| compound | space group | theory | elastic stiffness coefficient c13 [GPa] | elastic stiffness coefficient c33 [GPa] | elastic stiffness coefficient c44 [GPa] | Poisson's ratio ν_H in the Hill approximation | longitudinal sound speed in the polycrystalline material [km s⁻¹] | polycrystalline transverse sound velocity [km s⁻¹] |
|---|---|---|---|---|---|---|---|---|
| HfHgGa2 | P4/mmm | r2SCAN | 74.72 | 177.1 | 36.62 | 0.335 | 3.715 | 1.849 |